Within RPBE, a Sn adatom on Ru(101̄0) (remark: the same calculation in r2SCAN+rVV10 missed its lab check on metal adatoms; the program warned about an electronic state; the slab's magnetism may be an artefact) is found to have an adsorption energy from the free atom (negative if bound) of -4.462 eV.